Simulation summary

WC run on GeIn₄STe₆ in No. 164, (0001) plane strained biaxially by -3% finished: density of states within about 0.4 eV of the Fermi level = 0.336 states/eV per atom
OFR2 run on Ir3Co in Imm2, spins up-up-down finished: density of states within about 0.4 eV of the Fermi level = 1.187 states/eV per atom, spin polarisation near the Fermi level = -4.70 %, largest spin moment on one atom = 1.787 μB, energy relative to the parallel start = 65.40 meV per Co atom